Simulation summary

With revTPSS, we obtain for Y3AgIr2 (space group P-3m1) (remark: doubtful: it includes the strain energy of another functional's geometry) a mixing energy relative to YIr and YAg in the Pm-3m structure of -42.35 meV per atom.